First-principles data

When polar orthorhombic Hf0.5Zr0.5O2 (space group 29) with cation-site Cd at 6.25% and compensating O vacancies on 3.12% of the O sublattice (fully relaxed, one Hf15Zr15Cd2O62 SQS, lowest unconstrained polarization switching pathway found for 32 f.u.) is calculated with HSE06 on r2SCAN+rVV10 geometries (remark: not checked against measurements), the switching barrier is 37.6 meV per formula unit.

We ran r2SCAN+rVV10 on the polar Pca2₁ phase of HfO2 with 6.25 cat.% Ce (Hf30Ce2O64 SQS (one configuration), (001) film strained biaxially by -3%, collective polarization reversal with role reversal of polar and spacer layers) (remark: not checked against measurements) and found that its switching barrier is 75.5 meV per formula unit, its energy of the reversed state relative to the start, with the dopants left in place is 0.0 meV per formula unit and its spontaneous polarization (half the charge switched along c) is 60.4 μC/cm².